Computed values

crystal; case; theory; remark; adsorption energy E_ads (negative = bound) [eV]; change in adsorption energy relative to the clean surface (positive = weaker binding) [eV]
Co(iPr-dad)2 adsorbed on Si-terminated CoSi2(111) precovered with 0.7 iPr-dad per nm²; 1.49 nm² cell, iPr-dad: 1,4-diisopropyl-1,4-diazabutadiene; r²SCAN+rVV10//rev-vdW-DF2; the same calculation in rev-vdW-DF2 missed its lab check on clean surfaces; -1.42; 0.03